Computed values

Formula; Functional; Remark; Thermochemical threshold energy at 0 K [eV]
gas-phase dissociative electron attachment e⁻ + SiH2(NMe2)2 → SiH2(NMe2) + NMe2⁻; PBE0-D3(BJ)//ωB97X-D3(BJ); not checked against measurements; 3.34